formula & space group & system & functional & remark & result \\
\hline
tetragonal IrO$_{2}$ & #136 & Pd dissolved, chemical-potential range limited by precipitation of the pure elements or by vacancies forming spontaneously, without other compounds as competing phases & optB86b-vdW on r²SCAN geometries & not checked against measurements & equilibrium activation energy of diffusion as an interstitial, from its most stable site (Ir-rich) 3.99 eV; equilibrium activation energy of diffusion as an interstitial, from its most stable site (O-rich) 6.83 eV \\
cubic ZrC & #225 & W dissolved, chemical-potential range limited by precipitation of the pure elements or by vacancies forming spontaneously, without other compounds as competing phases & RPBE on r²SCAN geometries & not checked against measurements & equilibrium activation energy of diffusion as an interstitial, from its most stable site (Zr-rich) 8.85 eV; equilibrium activation energy of diffusion as an interstitial, from its most stable site (C-rich) 9.73 eV \\
cubic ZrN & #225 & Os dissolved, chemical-potential range limited by precipitation of the pure elements or by vacancies forming spontaneously, without other compounds as competing phases & RPBE on r²SCAN geometries & not checked against measurements & equilibrium activation energy of diffusion as an interstitial, from its most stable site (Zr-rich) 5.31 eV; equilibrium activation energy of diffusion as an interstitial, from its most stable site (N-rich) 6.48 eV \\
hexagonal VN & #187 & Ta dissolved, chemical-potential range limited by precipitation of the pure elements or by vacancies forming spontaneously, without other compounds as competing phases & PBEsol on r²SCAN geometries & not checked against measurements; this route is in doubt & equilibrium activation energy of diffusion as an interstitial, from its most stable site (V-rich) 12.80 eV; equilibrium activation energy of diffusion as an interstitial, from its most stable site (N-rich) 15.55 eV \\
TiSi & Pnma & dissolved In, rich limits set by the pure elements or spontaneous vacancies, ignoring other compounds & RPBE on r²SCAN geometries & not checked against measurements & equilibrium activation energy of diffusion as an interstitial, from its most stable site (Ti-rich) 6.85 eV; equilibrium activation energy of diffusion as an interstitial, from its most stable site (Si-rich) 5.37 eV \\
trigonal Ta$_{2}$C & #164 & Sn dissolved, chemical-potential range limited by precipitation of the pure elements or by vacancies forming spontaneously, without other compounds as competing phases & PBEsol on r²SCAN geometries & not checked against measurements & equilibrium activation energy of diffusion as an interstitial, from its most stable site (Ta-rich) 8.16 eV; equilibrium activation energy of diffusion as an interstitial, from its most stable site (C-rich) 9.16 eV \\
hexagonal Ti$_{5}$Si$_{3}$ & #193 & Cr dissolved, chemical-potential range limited by precipitation of the pure elements or by vacancies forming spontaneously, without other compounds as competing phases & r2SCAN meta-GGA & not checked against measurements; this route is in doubt & equilibrium activation energy of diffusion as an interstitial, from its most stable site (Ti-rich) 2.20 eV; equilibrium activation energy of diffusion as an interstitial, from its most stable site (Si-rich) 3.50 eV \\
cubic WN & #221 & Pt dissolved, chemical-potential range limited by precipitation of the pure elements or by vacancies forming spontaneously, without other compounds as competing phases & RPBE on r²SCAN geometries & not checked against measurements & equilibrium activation energy of diffusion as an interstitial, from its most stable site (W-rich) 4.64 eV; equilibrium activation energy of diffusion as an interstitial, from its most stable site (N-rich) 5.11 eV \\
hexagonal MoC & #187 & Fe dissolved, chemical-potential range limited by precipitation of the pure elements or by vacancies forming spontaneously, without other compounds as competing phases & RPBE on r²SCAN geometries & not checked against measurements & equilibrium activation energy of diffusion as an interstitial, from its most stable site (Mo-rich) 5.27 eV; equilibrium activation energy of diffusion as an interstitial, from its most stable site (C-rich) 5.64 eV \\
Ta2N & P-31m & dissolved Na, rich limits set by the pure elements or spontaneous vacancies, ignoring other compounds & optB86b-vdW on r²SCAN geometries & not checked against measurements & equilibrium activation energy of diffusion as an interstitial, from its most stable site (Ta-rich) 6.76 eV; equilibrium activation energy of diffusion as an interstitial, from its most stable site (N-rich) 8.31 eV \\
orthorhombic IrSi & #62 & Co dissolved, chemical-potential range limited by precipitation of the pure elements or by vacancies forming spontaneously, without other compounds as competing phases & PBEsol on r²SCAN geometries & not checked against measurements & equilibrium activation energy of diffusion as an interstitial, from its most stable site (Ir-rich) 2.80 eV; equilibrium activation energy of diffusion as an interstitial, from its most stable site (Si-rich) 4.25 eV \\
hexagonal NbSi$_{2}$ & #180 & Fe dissolved, chemical-potential range limited by precipitation of the pure elements or by vacancies forming spontaneously, without other compounds as competing phases & optB86b-vdW on r²SCAN geometries & not checked against measurements & equilibrium activation energy of diffusion as an interstitial, from its most stable site (Nb-rich) 2.87 eV; equilibrium activation energy of diffusion as an interstitial, from its most stable site (Si-rich) 3.35 eV \\
TaN & P-6m2 & dissolved Li, rich limits set by the pure elements or spontaneous vacancies, ignoring other compounds & optB86b-vdW on r²SCAN geometries & not checked against measurements; a structure wasn't relaxed in its final electronic state & equilibrium activation energy of diffusion as an interstitial, from its most stable site (Ta-rich) 6.29 eV; equilibrium activation energy of diffusion as an interstitial, from its most stable site (N-rich) 8.96 eV \\
hexagonal ZrB$_{2}$ & #191 & Si dissolved, chemical-potential range limited by precipitation of the pure elements or by vacancies forming spontaneously, without other compounds as competing phases & r2SCAN meta-GGA & not checked against measurements; may not be converged with the cell's size; this route is in doubt & equilibrium activation energy of diffusion as an interstitial, from its most stable site (Zr-rich) 11.18 eV; equilibrium activation energy of diffusion as an interstitial, from its most stable site (B-rich) 9.58 eV \\
hexagonal WC & #187 & Ga dissolved, chemical-potential range limited by precipitation of the pure elements or by vacancies forming spontaneously, without other compounds as competing phases & PBEsol on r²SCAN geometries & not checked against measurements & equilibrium activation energy of diffusion as an interstitial, from its most stable site (W-rich) 5.15 eV; equilibrium activation energy of diffusion as an interstitial, from its most stable site (C-rich) 5.64 eV \\
cubic Ni$_{3}$Si & #221 & Pd dissolved, chemical-potential range limited by precipitation of the pure elements or by vacancies forming spontaneously, without other compounds as competing phases & RPBE on r²SCAN geometries & not checked against measurements & equilibrium activation energy of diffusion as an interstitial, from its most stable site (Ni-rich) 4.15 eV; equilibrium activation energy of diffusion as an interstitial, from its most stable site (Si-rich) 4.71 eV \\
cubic TiC & #225 & Ir dissolved, chemical-potential range limited by precipitation of the pure elements or by vacancies forming spontaneously, without other compounds as competing phases & r2SCAN meta-GGA & not checked against measurements & equilibrium activation energy of diffusion as an interstitial, from its most stable site (Ti-rich) 6.89 eV; equilibrium activation energy of diffusion as an interstitial, from its most stable site (C-rich) 7.69 eV \\
trigonal W$_{2}$C & #162 & Au dissolved, chemical-potential range limited by precipitation of the pure elements or by vacancies forming spontaneously, without other compounds as competing phases & r2SCAN meta-GGA & not checked against measurements & equilibrium activation energy of diffusion as an interstitial, from its most stable site (W-rich) 4.85 eV; equilibrium activation energy of diffusion as an interstitial, from its most stable site (C-rich) 4.90 eV \\
Ta4N5 & I4/m & dissolved Au, rich limits set by the pure elements or spontaneous vacancies, ignoring other compounds & RPBE on r²SCAN geometries & not checked against measurements; a lower, disordered structure isn't counted; this route is in doubt & equilibrium activation energy of diffusion as an interstitial, from its most stable site (Ta-rich) 6.73 eV; equilibrium activation energy of diffusion as an interstitial, from its most stable site (N-rich) 5.62 eV \\
hexagonal HfB$_{2}$ & #191 & Ta dissolved, chemical-potential range limited by precipitation of the pure elements or by vacancies forming spontaneously, without other compounds as competing phases & r2SCAN meta-GGA & not checked against measurements; may not be converged with the cell's size; this route is in doubt & equilibrium activation energy of diffusion as an interstitial, from its most stable site (Hf-rich) 15.42 eV; equilibrium activation energy of diffusion as an interstitial, from its most stable site (B-rich) 18.63 eV \\
NiSi2 & Fm-3m & dissolved Sn, rich limits set by the pure elements or spontaneous vacancies, ignoring other compounds & RPBE on r²SCAN geometries & not checked against measurements & equilibrium activation energy of diffusion as an interstitial, from its most stable site (Ni-rich) 5.73 eV; equilibrium activation energy of diffusion as an interstitial, from its most stable site (Si-rich) 5.26 eV \\
MoSi2 & I4/mmm & dissolved Nb, rich limits set by the pure elements or spontaneous vacancies, ignoring other compounds & RPBE on r²SCAN geometries & not checked against measurements; may not be converged with the cell's size; this route is in doubt & equilibrium activation energy of diffusion as an interstitial, from its most stable site (Mo-rich) 8.18 eV; equilibrium activation energy of diffusion as an interstitial, from its most stable site (Si-rich) 9.56 eV \\
orthorhombic ZrSi$_{2}$ & #63 & V dissolved, chemical-potential range limited by precipitation of the pure elements or by vacancies forming spontaneously, without other compounds as competing phases & optB86b-vdW on r²SCAN geometries & not checked against measurements & equilibrium activation energy of diffusion as an interstitial, from its most stable site (Zr-rich) 3.74 eV; equilibrium activation energy of diffusion as an interstitial, from its most stable site (Si-rich) 4.06 eV \\
orthorhombic Mo$_{2}$C & #60 & Ag dissolved, chemical-potential range limited by precipitation of the pure elements or by vacancies forming spontaneously, without other compounds as competing phases & r2SCAN meta-GGA & not checked against measurements & equilibrium activation energy of diffusion as an interstitial, from its most stable site (Mo-rich) 4.85 eV; equilibrium activation energy of diffusion as an interstitial, from its most stable site (C-rich) 5.10 eV \\
hexagonal Zr & #194 & Ir dissolved & RPBE on r²SCAN geometries & the same calculation in r2SCAN missed its lab check; this route is in doubt & equilibrium activation energy of diffusion as an interstitial, from its most stable site 1.17 eV \\
TiSi2 & Cmcm & dissolved In, rich limits set by the pure elements or spontaneous vacancies, ignoring other compounds & r2SCAN meta-GGA & not checked against measurements; a lower, disordered structure isn't counted; this route is in doubt & equilibrium activation energy of diffusion as an interstitial, from its most stable site (Ti-rich) 7.27 eV; equilibrium activation energy of diffusion as an interstitial, from its most stable site (Si-rich) 6.56 eV \\
cubic RuSi & #221 & Ni dissolved, chemical-potential range limited by precipitation of the pure elements or by vacancies forming spontaneously, without other compounds as competing phases & optB86b-vdW on r²SCAN geometries & not checked against measurements & equilibrium activation energy of diffusion as an interstitial, from its most stable site (Ru-rich) 5.37 eV; equilibrium activation energy of diffusion as an interstitial, from its most stable site (Si-rich) 5.44 eV \\
tetragonal Nb$_{4}$N$_{3}$ & #139 & Na dissolved, chemical-potential range limited by precipitation of the pure elements or by vacancies forming spontaneously, without other compounds as competing phases & optB86b-vdW on r²SCAN geometries & not checked against measurements & equilibrium activation energy of diffusion as an interstitial, from its most stable site (Nb-rich) 8.34 eV; equilibrium activation energy of diffusion as an interstitial, from its most stable site (N-rich) 10.36 eV \\
Pd2Si & P-62m & dissolved Cu, rich limits set by the pure elements or spontaneous vacancies, ignoring other compounds & r2SCAN meta-GGA & not checked against measurements; this route is in doubt & equilibrium activation energy of diffusion as an interstitial, from its most stable site (Pd-rich) 2.71 eV; equilibrium activation energy of diffusion as an interstitial, from its most stable site (Si-rich) 2.34 eV \\
cubic CoSi$_{2}$ & #225 & Os dissolved, chemical-potential range limited by precipitation of the pure elements or by vacancies forming spontaneously, without other compounds as competing phases & r2SCAN meta-GGA & not checked against measurements & equilibrium activation energy of diffusion as an interstitial, from its most stable site (Co-rich) 2.75 eV; equilibrium activation energy of diffusion as an interstitial, from its most stable site (Si-rich) 3.12 eV \\
cubic TaC & #225 & Be dissolved, chemical-potential range limited by precipitation of the pure elements or by vacancies forming spontaneously, without other compounds as competing phases & r2SCAN meta-GGA & not checked against measurements & equilibrium activation energy of diffusion as an interstitial, from its most stable site (Ta-rich) 4.52 eV; equilibrium activation energy of diffusion as an interstitial, from its most stable site (C-rich) 4.64 eV \\